Simulation summary

- clean anatase TiO2(101) surface, surface O atom (bonded to 2 Ti, and to Si of the adsorbate; 0.2 Å above the adsorbate-free surface's top heavy atom) beside reacted SiHCl3 (split into Cl2HSi (on O and Ti) and Cl (on Ti)), coverage 0.86 per nm²: r2SCAN+rVV10 (remark: other products may be lower) d_min(O–Ti) 2.04 angstrom, maximum O–Ti bond length 2.17 angstrom, d(O–Si_ads) 1.61 angstrom